First-principles data

Within r2SCAN+U, Ge1 Mn1 O4 Zn1 (Pnma, No. 62) is found to have a largest local spin moment inside an integration sphere of 4.24 Bohr magnetons and an energy change from the most favourable altermagnetic order to the most favourable competing order of -2.3 meV per magnetic atom. Within r2SCAN+U+rVV10, B2 Ge1 Ni2 O6 (R-3, No. 148) is found to have a largest local spin moment inside an integration sphere of 1.69 Bohr magnetons. Fe2 Ge1 Ta1 (Fm-3m, No. 225) was studied in DFT (r2SCAN), where its largest local spin moment inside an integration sphere equals 1.60 Bohr magnetons. La2Y9Sc (P4/mmm) was studied in DFT (r2SCAN), where its largest local spin moment inside an integration sphere equals 0.87 Bohr magnetons.